- ordered SrSe₀.₈Te₀.₂ [I4/m]: PBEsol computed lowest direct band-gap energy E_dir 2.258 eV
- FePt₂Ni₂ [R3m], (112̄0) face, 5.3 Å thick film: PBEsol work function 4.9 eV
- ZrAg4 [I4/m], (110) surface, 4.6 Å film: LDA density of states N(E) averaged over approximately EF ± 0.2 eV 0.708 states/eV per atom
- ZrTaSe₂Te₂ [P3̄m1], niobium at the tantalum position, x_Nb = 25%: r2SCAN+D3(BJ) density of states N(E) averaged over approximately EF ± 0.4 eV 0.381 states/eV per atom
- GdRuSi [P4/nmm]: PBEsol+DMFT maximum long-time d-shell magnetic moment in the paramagnetic phase 0.059 Bohr magnetons, maximum instantaneous local moment of a d shell 1.434 Bohr magnetons, quasiparticle mass renormalization 1.045
- double perovskite Ba₂MgMoO₆, chlorine at the oxygen position, 1 in every 24 substituted: LDA (remark: doubtful) total spin moment ms of the cell 0.287 Bohr magnetons, largest atomic spin magnetic moment 0.070 Bohr magnetons
- Zr₂Ti₂C₃ [C2/m], (001) face, 15.8 Å thick film: WC work function 2.7 eV
- LaZrTe₃ [C2/m], (001) face, 9.4 Å thick film: PET-MAD-S 1.6 (machine-learned potential) surface energy per unit area 0.3 J/m2